DFT results

Formula	Space group	Theory	Result
Ag4 Ca5 Pd1	P4/mmm	PBEsol	incompressibility 45 GPa
BaCaMg4Sb4	Cmme	HSE06	formation energy per atom -0.76 eV per atom